Formula  Space group  Theory  Result
Lu$_{2}$MgHfO$_{6}$  P2$_{1}$/c  r2SCANh  average volume per atom 11.7 A^3/atom
ZnNiMn3O8  Cm  GGA-PBE  E$_{form}$ -1.50 eV per atom